Calculated properties

Formula  Symmetry  System  Method  Remark  Result
hydrolysis of the Si–C bond of SiF3-CH3 (a low-k organosilicate cluster model) in aqueous solution  -  in neat water with 4 additional explicit waters, associative route  ωB97M-V/SMD//B3LYP-D4  this method missed its lab check  electronic energy of the post-reaction complex with respect to the separated reactants -120.6 kJ mol⁻¹
β-Si3N4  P63/m  phosphorus dopant on a silicon site next to an interstitial hydrogen atom, charge -1, spin 1/2, about C1 symmetry, nucleus: Si with 4 N at 1.72 to 1.74 Å, 2.59 Å from the atom with the most spin  PBEsol on HSE06 geometries  this charge is never the stable one  spin-up minus spin-down electron count in the atom's Voronoi cell 0.040 electrons
the reaction Si2H6* + F* → SiH3SiH2* + HF* on Si-terminated MnP-type RhSi(011) (axes b < a < c)  -  -  harmonic transition-state theory on rev-vdW-DF2  this method missed its lab check on barriers; an adsorbate has partly split; the barrier may be far too high, as the path may not begin at the reactant's lowest pose; probably too high; only an estimate, as no saddle converged  base-10 logarithm of the per-site reverse rate constant in s⁻¹ at 300 °C and unit coverages 9.6
H-transfer step from adsorbed CH2C(C)C(CH)CH2 to the Ru(10-15) surface, CH2C(C)C(CH)CH2* → CH2C(C)C(C)CH2* + H*  -  -  r2SCAN+rVV10//rev-vdW-DF2  not checked against measurements  ΔE_rxn (species adsorbed separately) -0.49 eV
bare Mo(110)  -  MoOCl4 adsorbed on a full inhibitor layer of aniline (bound by aniline → C6H6N* + ½ H2; 2.6 per nm²), 1.54 nm² cell  rev-vdW-DF2//r2SCAN+rVV10  not checked against measurements; the adsorbed precursor is ionized, so this holds only at about one per cell  adsorption energy for molecular (undissociated) adsorption, negative if favourable -2.23 eV
In-Ga-Zn oxide (amorphous, 4:2:3 metal atomic ratio)  -  In atom (bonded to 5 O; 3.36 Å from the defect) at an O vacancy (charge +2; the missing O was bonded to 2 In and 2 Zn; nearest metals In at 2.2 Å, Zn at 2.3 Å, Zn at 2.4 Å, In at 2.5 Å and In at 3.4 Å)  LAK on r2SCAN geometries  such values missed their lab check, which had only other elements; a learned potential made the glass  quadrupole coupling constant C_Q of ¹¹⁵In 115 MHz
the gas-phase oxidative addition Rh(hfac)(CO)2 + SiH4 → RhH(SiH3)(hfac)(CO)2  -  hfac: hexafluoroacetylacetonate  ωB97X-D3(BJ)  -  entropy of activation at 298 K and 1 bar (singlet pathway, from separated reactants) -133.6 J/(mol K); ZPE contribution to ΔH‡ relative to the separated reactants on the singlet surface 3.8 kJ mol⁻¹
Sn on Mo's site in free-standing monolayer 2H-MoSe2  -  -  rev-vdW-DF2  such values missed their lab check  E(−/2−) - E_VBM 1.57 eV; E_CBM - E(−/2−) -0.08 eV; vacuum-referenced (-1/-2) charge transition level -3.96 eV
wet-etch reaction in which aqueous HF2⁻ breaks the Si-Si bond of silicon modeled as a Si(SiH3)2(OH)-SiH3 cluster  -  extra explicit waters: 4, etchant: 1 M, mechanism: associative, path: alternative to the lowest found  LC-ωPBE-D3(BJ)/SMD//B3LYP-D4  this method missed its lab check  Gibbs energy of activation at 25 °C taken as the largest increase from the reactants or any preceding minimum 93.8 kJ mol⁻¹
In-Ga-O in the amorphous phase (In:Ga at. ratio 1:1)  -  O atom (bonded to 1 In and 2 Ga; 2.91 Å from the defect) at an O vacancy holding two H (charge 0; as two H on metals; the missing O was bonded to 2 In and 1 Ga; nearest metals Ga at 1.9 Å, In at 2.1 Å, In at 2.2 Å, Ga at 3.6 Å and In at 3.7 Å)  LAK on r2SCAN geometries  such values missed their lab check; a learned potential made the glass  electric quadrupole coupling constant C_Q of the O-17 nucleus 2.63 MHz
bare Cu(111) slab  -  RuO4 adsorbed on a full inhibitor layer of ethanol (bound by EtOH → C2H5O* + ½ H2; 4.7 per nm²), less one molecule per cell,, in-plane cell area 1.48 nm²  transition-state theory on rev-vdW-DF2//r2SCAN+rVV10  not checked against measurements; the inhibitors move aside, over an unknown barrier; with estimated vibrations  Arrhenius activation energy E_a,des for desorption of the intact molecule, T = 250 °C 2.77 eV; base-10 logarithm of the rate constant for desorption of the intact molecule in s⁻¹ at 150 °C -16.0; base-10 logarithm of the rate constant for desorption of the intact molecule in s⁻¹ at 250 °C -9.7; base-10 logarithm of the rate constant for desorption of the intact molecule in s⁻¹ at 350 °C -5.4
polar orthorhombic (Pca21) HfO2 with La on 12.5% of the cation sites and F on 6.25% of the anion sites  -  unstressed, one Hf28La4O60F4 SQS, uniform polarization inversion, polar → tetragonal → reversed polar  HSE06 on r2SCAN+rVV10 geometries  the tetragonal structure is distorted  theoretical E_gap (at the transition state) 5.91 eV
free pair of neutral nickel and tin atoms  -  lowest-lying state found, central collision (b = 0), energy in the centre-of-mass frame  scalar-relativistic CCSD(T)  not checked against measurements  distance of closest approach at 1 eV 1.809 Å; distance of closest approach at 3 eV 1.724 Å; distance of closest approach at 10 eV 1.560 Å; distance of closest approach at 100 eV 1.097 Å; distance of closest approach at 300 eV 0.860 Å
gas-phase reaction SiCl2 → SiCl + Cl  -  -  a collision-limit estimate on CCSD(T)//PBE0-D3(BJ) with Lindemann falloff  not checked against measurements  log₁₀ k_ub (s⁻¹), upper bound at T = 300 °C and p(N2) = 100 Pa -28.6
CHNH2* → CNH2* + H* on the Ni/Si-terminated NiSi(010) surface (lattice parameters b < a < c)  -  -  rev-vdW-DF2  not checked against measurements  ΔE_rxn (species adsorbed separately) 0.29 eV
C  Fd-3m  Mg on C's site, charge -1, spin 1/2, about C3v symmetry, nucleus: Mg with 12 C at 1.83 to 2.57 Å, part of the defect, 1.88 Å from the atom with the most spin  DD-PBE0 on HSE06 geometries  -  ²⁵Mg nuclear quadrupole coupling constant 30.1 MHz; spin-up minus spin-down electron count in the atom's Voronoi cell 0.062 electrons
the aqueous cleavage of the Si-H bond of Si(SiH3)3-H (a cluster model of silicon) by H3PO4  -  3 further explicit waters, etchant at 1 mol/L, direct path with no adduct  ωB97M-V/SMD//B3LYP-D4  this method missed its lab check  ΔG(separated reactants → reactant complex) at 25 °C 24.8 kJ mol⁻¹; G(TS) − ΣG(isolated reactants) at 25 °C for Si–O formation and Si–H scission with transfer of 2 H 117.6 kJ mol⁻¹; Gibbs energy ΔG of the post-reactive complex relative to the reactants at infinite separation (25 °C) -19.5 kJ mol⁻¹
Y2Pt  Pnma  at the r2SCAN equilibrium geometry, lattice constants ordered b < a < c  LAK + Boltzmann transport with a constant mean free path  the same calculation in r2SCAN missed its lab check; so anisotropic that a polycrystal's value can lie far from the mean  apparent carrier concentration from the magnitude of the mean Hall coefficient at 295 K 5.36 ×10²² cm⁻³; Hall mobility per nm of mean free path at 295 K 0.526 cm²/(V s)
am-InGaZnO4  -  O atom (bonded to 3 In and 1 Ga at 1.91 to 2.33 Å), defect-free, melt-quenched sample 6  r2SCAN with semicore states  such values missed their lab check; a learned potential made the glass  electric quadrupole coupling constant C_Q of the O-17 nucleus 2.48 MHz
amorphous SiO2 surface with an OH density of 4.1 nm⁻²  -  reaction WF6 → WF5* + F* at a full inhibitor layer of acetic acid (bound by AcOH + OH* → C2H3O2* + H2O; 3.4 per nm²), in-plane cell area 1.45 nm²  ωB97M-V//r2SCAN+rVV10  not checked against measurements; one patch of a glass that a learned potential made; other bonds change too; the slab has a lower form  reaction energy to the adsorbed products, relative to the separated reactants -0.16 eV
H-loss channel forming CHFCl⁻ in DEA to gaseous CH2FCl  -  -  B2GP-PLYP-D3(BJ)//ωB97X-D3(BJ)  not checked against measurements  thermochemical onset at 0 K 3.07 eV
rhombohedral LaAlO3  R-3c  N on O's site next to a vacancy of O, in the lowest form on its migration path  r2SCAN  rough, as the host's stress is far from linear; a rival form or path lies close; not checked against measurements  minimum principal component of the elastic dipole tensor, charge state +1, Fermi level at the valence band maximum (positive for expansion) -1.9 eV; P_2 (principal elastic dipole components ordered P_1 ≤ P_2 ≤ P_3, positive = expansive), q = +1, E_F = E_VBM 3.1 eV; largest elastic dipole eigenvalue at charge +1, Fermi energy at the valence-band maximum (positive if the lattice expands) 4.7 eV
gaseous CClBr3  -  name: tribromochloromethane  CCSD(T)//ωB97X-D3(BJ)  not checked against measurements; spin-contaminated  VDE of the anion 2.78 eV
one additional N atom incorporated in an amorphous TiSi matrix  -  in one cell, at the highest saddle of the easiest endless path, with nearby atoms Si 1.77, Ti 2.00, Ti 2.04, Ti 2.16, Ti 2.34 Å away  r2SCAN  a learned potential made the glass  QTAIM charge on N -1.93 e; est. partial vol. of N 4.8 Å^3; maximum host-atom displacement (Si atom) 0.60 Å